Formula & Symmetry & System & Method & E$_{surf}$ [J m⁻²] \\
\hline
YSc$_5$Pd$_6$ & P4/mmm & (106) slab & DFT (r2SCAN) & 1.26 \\